formula & space group & system & theory & remark & result \\
\hline
SiCl$_2$(CH$_3$)$_2$* → SiCl(CH$_3$)$_2$* + Cl* on W(110) & - & - & r2SCAN+rVV10//rev-vdW-DF2 & the same calculation in rev-vdW-DF2 missed its lab check & forward activation barrier from the adsorbed reactant 0.43 eV; transition-state energy referenced to the vapour-phase reactant -0.41 eV \\
Al5W & P6322 & 0.2 at.% excess Al & r2SCAN + transition-state theory with r2SCAN vibrations & this method missed its lab check on diffusion in compounds; a lower path may exist & E$_a$ of Al net-transport diffusivity (not tracer) at 300 °C, ⊥ c 2.33 eV; log10 of the mass-transport (not tracer) diffusion coefficient of Al in cm²/s at 100 °C in the basal plane -32.3; log10 of the mass-transport (not tracer) diffusion coefficient of Al in cm²/s at 300 °C in the basal plane -21.3; log10 of the mass-transport (not tracer) diffusion coefficient of Al in cm²/s at 400 °C in the basal plane -18.3; frequency factor D$_0$ for net aluminum transport perpendicular to the c axis (not tracer diffusion) 0.1 cm²/s; activation volume for net-transport (non-tracer) diffusion of Al in the basal plane 0.94 atomic volumes \\
C & Fd-3m & La on C's site & r2SCAN meta-GGA & - & nearest-neighbour La–C distance, charge state +2 1.92 Å; off-centre displacement of the La atom at charge +2 0.30 Å; nearest-neighbour La–C distance, charge state +1 1.88 Å; off-centre displacement of the La atom at charge +1 0.34 Å; nearest-neighbour La–C distance, charge state 0 1.93 Å; off-centre displacement of the La atom at charge 0 0.23 Å \\
polar orthorhombic hafnium oxide & Pca2$_1$, orthorhombic & V$_{O}$ defect, charge +1, spin 1/2, on the O site with 3 Hf at a mean 2.10 Å, about C1 symmetry, nucleus: Hf with 6 O at 2.03 to 2.18 Å, 3.9 Å from the atom with the most spin & HSE06 hybrid DFT & the electron may be partly the host's own & N↑ − N↓ in the atom's Voronoi cell 0.183 electrons; site-projected net spin of s character (PAW sphere) 0.003 electrons; site-projected net spin of p character (PAW sphere) 0.005 electrons; atomic d spin population ρ$_d$ (PAW sphere) 0.070 electrons \\
Al(C$_2$H$_5$)$_2$Cl on the Al-terminated (100) surface of RuAl & - & - & rev-vdW-DF2 & this method missed its lab check on binding energies & Gibbs free energy change on adsorption (harmonic) at 200 °C and 10 Pa -0.48 eV; Gibbs free energy change on adsorption (harmonic) at 300 °C and 10 Pa -0.18 eV; Gibbs free energy change on adsorption (harmonic) at 400 °C and 10 Pa 0.11 eV \\
exchange reaction MoOCl$_4$(g) + Si$_2$H$_6$(g) → MoH(O)Cl$_3$(g) + SiH$_3$SiH$_2$Cl(g) & - & - & ωB97M-V//ωB97X-D3(BJ) & not checked against measurements & Δ$_r$H(298 K) -45.7 kJ mol⁻¹; Gibbs free energy of reaction at 100 °C and 1 bar -58.0 kJ mol⁻¹; Gibbs free energy of reaction at 200 °C and 1 bar -61.2 kJ mol⁻¹; Gibbs free energy of reaction at 300 °C and 1 bar -64.3 kJ mol⁻¹; Gibbs free energy of reaction at 400 °C and 1 bar -67.4 kJ mol⁻¹ \\
normal-density SiO$_2$ continuous random network generated by bond switching & - & one N2 molecule, bottleneck geometry for a single cell: centre to nearest atom of the empty glass 2.03 Å, ring composition 8 Si and 8 O, shortest guest–glass separation N···O 2.52 Å & rev-vdW-DF2 on r2SCAN+rVV10 geometries & the same calculation in r2SCAN+rVV10 missed its lab check on average over such films; the glass is a bond-switching model; the top is approximate, as no saddle converged & percolation barrier for permeation through the glass, measured from the free gas 1.06 eV; diffusion energy barrier ΔE$_{diff}$ (top of the easiest pathway through the glass, with the lowest-energy site as zero) 1.31 eV \\
aqueous conversion of [Sn(NH3)2(OH)(H2O)]⁺ (distorted seesaw, singlet) to [Sn(NH3)2(OH)]⁺ (trigonal pyramidal, singlet) & - & mass-balanced with liquid-phase water & ωB97M-V/SMD//B3LYP-D4 with no outer waters & not checked against measurements & standard free energy change ΔG° at 25 °C -7.2 kJ mol⁻¹ \\
N on O's site in amorphous InGaZnO4 (cooled at 270 K/ps) & - & at an O site originally bonded to Zn at 1.93 Å, In at 2.06 Å, In at 2.13 Å & HSE06 hybrid DFT & a learned potential made the glass; not checked against measurements, and a related check on crystals missed; the RPA puts such levels lower in energy; one site in one model; includes a lasting rearrangement of the glass & E$_c$ − ε(1-/1+) 0.42 eV \\
SiO$_2$/4H-SiC structure with polar interfaces & - & Si atom (bonded to 1 F at 1.59 Å and 3 C at 1.86 to 1.89 Å; bonded to the added F; 0.8 Å into the 4H-SiC from the interface at the Si face (0001) of 4H-SiC) at a Si dangling bond (backed by three C) with added F (charge 0; 0.1 Å into the 4H-SiC from the interface at the Si face (0001) of 4H-SiC) in a stack & PBEsol ΔSCF on HSE06 geometries & atoms' shifts narrowly missed their lab check; one small model of the interface; the frozen core made Si's shifts 12% too large in test molecules & Si 2p core-level shift (CLS) referenced to the average binding energy inside the 4H-SiC with the defect absent 0.69 eV; initial-state component of the Si 2p binding-energy shift, referenced to the average peak position inside pristine 4H-SiC 0.31 eV; Si 2p binding energy shift due to final-state effects, relative to the average inside the 4H-SiC with the defect absent 0.38 eV \\
boron–magnesium neutral-atom pair in isolation & - & lowest-energy state found, with respect to the isolated atoms & scalar-relativistic r2SCAN & not checked against measurements & interatomic potential at 0.7 Å 69.54 eV; interatomic potential at 0.8 Å 45.48 eV; interatomic potential at 0.9 Å 31.41 eV; interatomic potential at 1 Å 22.51 eV; interatomic potential at 1.1 Å 16.35 eV; interatomic potential at 1.2 Å 11.75 eV \\
bond-breaking step that turns adsorbed Ti(NH$_2$)F$_3$ into adsorbed Ti(NH$_2$)F$_2$ plus fluorine adatom on N/Ti-terminated TiN(100) & - & - & rev-vdW-DF2 & - & Ti-F bond length in the transition state (breaking bond) 3.73 Å; imaginary frequency of the transition state (magnitude, rigid slab) 127 cm⁻¹; net charge on the adsorbate at the saddle point (Bader partitioning) -0.93 e; E$_{ZPE}$(TS) − E$_{ZPE}$(IS) -0.04 eV \\